BaV2F6 (P-31m) was studied in r²SCAN+U, where its band gap pressure coefficient equals 32.0 meV/GPa, its theoretical V(dE_g/dV) equals -2.06 eV, its theoretical volume deformation potential of the minimum direct band gap equals -2.14 eV, its logarithmic volume derivative of the magnetic moment equals 0.09 and its bulk modulus equals 64.2 GPa.